With LAK on r2SCAN geometries, we obtain for an In atom (neighbours O at 2.08, 2.10, 2.14, 2.17 and 2.20 Å; nearest metal Ga at 3.04 Å; 5.9 Å from the defect) at an O vacancy holding one H (charge 0; as H on metal; the missing O was bonded to 1 In, 1 Ga and 1 Zn; nearest metals Ga at 1.8 Å, In at 2.0 Å, Zn at 2.5 Å, Zn at 2.8 Å and Ga at 3.6 Å) in amorphous InGaZnO4 (remark: not checked against measurements; a learned potential made the glass; it may ionize in a larger cell; the isotropic part lacks core polarization; this form is never the stable one in HSE06) an isotropic hyperfine constant A_iso of ¹¹⁵In of 87.0 MHz, a ¹¹⁵In hyperfine coupling tensor principal component (smallest in magnitude) of 86.0 MHz, an intermediate-magnitude principal value of the ¹¹⁵In hyperfine tensor of 86.0 MHz and a strongest principal hyperfine coupling to the indium-115 nucleus of 90.0 MHz.